Simulation summary

Zr4ZnIn(110) surface [C2/m], slab thickness = 3.6 Å by DFT-r2SCAN -> work function 3.35 eV
Ni4Cu3Zn [I4/mmm], (100) surface, 4.0 Å film by DFT-HSE06 (remark: doubtful) -> N(E) within ~0.2 eV of EF 0.207 states/eV per atom
Pt2AuCu5 [I4/mmm], neutral Pt vacancy, 32-atom cell, from the pure elements by TM (remark: doubtful: it includes the strain energy of another functional's geometry) -> defect formation enthalpy ΔHf 2.09 eV
Pb2Sn2Te3S [P4/mmm] by DFT-PBEsol (remark: doubtful: the cell and its end members may not have kept one structure) -> ΔE_mix vs. P4/mmm PbSnS2 and P4/mmm PbSnTe2 65.83 meV atom⁻¹
Ti2Ni3Cu3(10-10) surface [R32], slab thickness = 5.9 Å by SOGGA -> N(E) within ~0.2 eV of EF 0.835 states/eV per atom
TiTa2Fe3 [P4/mmm], Ru_Fe (14-fold site), 1 out of 12 by MACE-MPA-0 (machine-learned potential) -> substitution energy -0.46 eV
CsTlO2(11-20) surface [R-3m], slab thickness = 3.5 Å by DFT-HSE06 -> calculated electronic band gap 3.02 eV
MgPb3S2Se2 [R3m], Bi_Pb (next to 6 S), 1 out of 12 by revTPSS (remark: doubtful: it includes the strain energy of another functional's geometry) -> substitution energy 1.01 eV
Sr2NiCuAs2 [P-6m2] by PBEsol+DMFT -> largest persistent d-electron local moment in the paramagnet 0.229 Bohr magnetons, largest instantaneous d-shell magnetic moment 0.951 Bohr magnetons
Ti3Pd5 [P4/mmm], In_Ti (next to 9 Pd and 5 Ti), 16.7% In substitution by WC -> N(E) within ~0.4 eV of EF 0.675 states/eV per atom
MgSnAt4 [C2/m], 2D slab, thickness of 2 layers by DFT (LDA) -> IP 5.37 eV
CaZrV2O8 [I-4m2] by GW (G0W0 from r²SCAN) -> calculated min. direct gap 4.543 eV
SiO2 [Cmc21], F_O (site 2 of 5), 1 out of 16 by TM (remark: doubtful: it includes the strain energy of another functional's geometry) -> substitution energy 3.77 eV
Nb9Mo7 [Pm-3m], Pb substituting for Mo (site 2 of 3), 1 in 14 by BEEF-vdW (remark: doubtful: it includes the strain energy of another functional's geometry) -> substitution energy 1.63 eV
Cu2CrSe4, Ga_Cu in a sheet, 1 out of 8 by DFT-r2SCAN -> total magnetization of the cell 2 Bohr magnetons, largest single-site spin moment (m_max) 1.532 Bohr magnetons
Cu2MnGaSe4 [I-42m], neutral V_Cu, 32 atoms/cell by DFT-r2SCAN -> N(E) within ~0.4 eV of EF 0.384 states/eV per atom, spin polarization around the Fermi energy 69.25 %, total magnetization of the cell 15 Bohr magnetons, largest single-site spin moment (m_max) 4.070 Bohr magnetons
Sc5Pt4Sn [P4/mmm] by PET-OMat-S (machine-learned potential) -> lowest zone-centre optic mode frequency (negative when imaginary) 32.78 cm⁻¹
MgSc3Au2 [P4/mmm] by DFT-PBEsol -> cell length a 3.418 angstrom, lattice parameter c 10.29 angstrom
BaPdIn(001) surface [C2/m], slab thickness = 11.4 Å by HISS -> work function 2.22 eV
HPbOI, sheet by TASK -> IP 6.09 eV
Cu2Ag4Au2Al [Cm] by PET-OMat-S (machine-learned potential) -> mean atomic volume 16.2 Å3/atom
ZrSnO4(001) surface [C2/c], slab thickness = 5.7 Å by DFT-PBEsol -> surface energy 1.54 J m-2
Al3PAs2 [C2], neutral V_P, 48 atoms/cell by DFT-PBEsol (remark: doubtful: the moment doesn't fit the electron count, so bands are partly filled on this k-mesh) -> total magnetization of the cell 0.750 Bohr magnetons, largest single-site spin moment (m_max) 0.052 Bohr magnetons
Ba2IrPt3Ge4 [P-4m2], neutral Ba_i, 30 atoms/cell by DFT-r2SCAN -> N(E) within ~0.4 eV of EF 0.411 states/eV per atom